hexagonal Na3Li4Zn3Cl13 (sodium lithium zinc chloride) (space group P6_3, no. 173)
functional: r2SCAN, for one domain at 0 K
abs(d_33): 5.9 pC/N

rhombohedral Li5Ta5W3O24 (lithium tantalum tungsten oxide) (space group R3, no. 146)
functional: r2SCAN, for one domain at 0 K
abs(d_33): 8.7 pC/N

rhombohedral Ba3SnS4 (barium tin sulfide) (space group R3m, no. 160)
functional: r2SCAN, for one domain at 0 K
abs(d_33): 33.5 pC/N

trigonal K3Nb3O6(BO3)2 (space group P31m, no. 157)
functional: r2SCAN, for one domain at 0 K
abs(d_33): 36.8 pC/N

CaZnPCl (space group P63mc)
functional: r2SCAN+rVV10, for one domain at 0 K
abs(d_33): 8.2 pC/N

tetragonal Sr4BiSbO (space group I4mm, no. 107)
functional: r2SCAN, for one domain at 0 K
abs(d_33): 22.4 pC/N

trigonal Li4H3F (space group P3m1, no. 156)
functional: r2SCAN, for one domain at 0 K
abs(d_33): 61.1 pC/N

NaBaCoH6 (space group F-43m)
functional: r2SCAN, for one domain at 0 K
abs(d_33): 0.0 pC/N

monoclinic MgAlSiN3 (space group Cc, no. 9)
functional: r2SCAN, for one domain at 0 K
abs(d_33): 7.4 pC/N

Sm3NbO7 (space group C2221)
functional: r2SCAN, for one domain at 0 K
abs(d_33): 0.0 pC/N

Na6ZrO5 (space group I4mm)
functional: r2SCAN, for one domain at 0 K
abs(d_33): 6.6 pC/N

BaHSeI (space group P63mc)
functional: r2SCAN+rVV10, for one domain at 0 K
abs(d_33): 6.4 pC/N

hexagonal La3AgSiS7 (space group P6_3, no. 173)
functional: r2SCAN, for one domain at 0 K
abs(d_33): 7.2 pC/N

triclinic BGGS (space group P1, no. 1)
functional: r2SCAN+rVV10, for one domain at 0 K
abs(d_33): 1.0 pC/N

orthorhombic TiSnO4 (titanium tin oxide) (space group Cmm2, no. 35)
functional: r2SCAN, for one domain at 0 K
abs(d_33): 13.4 pC/N

tetragonal Ba4Sb2O (space group I4mm, no. 107)
functional: r2SCAN, for one domain at 0 K
abs(d_33): 16.0 pC/N

orthorhombic Na3Sm2(BO3)3 (space group Ama2, no. 40)
functional: r2SCAN, for one domain at 0 K
abs(d_33): 4.4 pC/N

tetragonal Li2MgI4 (lithium magnesium iodide) (space group I-42m, no. 121)
functional: r2SCAN+rVV10, for one domain at 0 K
abs(d_33): 0.0 pC/N

defect wurtzite C2HN3
functional: r2SCAN, for one domain at 0 K
abs(d_33): 0.5 pC/N

NaTaO3 (space group R3c)
functional: r2SCAN, for one domain at 0 K
abs(d_33): 25.1 pC/N

orthorhombic ordered Hf0.5Ti0.5O2 (space group Cmm2, no. 35)
functional: r2SCAN, for one domain at 0 K
abs(d_33): 11.1 pC/N

orthorhombic BeCN2 (space group Cmc2_1, no. 36)
functional: r2SCAN, for one domain at 0 K
abs(d_33): 0.0 pC/N

monoclinic KSbP2S6 (space group P2_1, no. 4)
functional: r2SCAN+rVV10, for one domain at 0 K
abs(d_33): 0.0 pC/N